Computed values

r2SCAN gives SnPdAg2(100) surface (space group Pmmn) (9.4 Å film) a work function of 4.63 eV.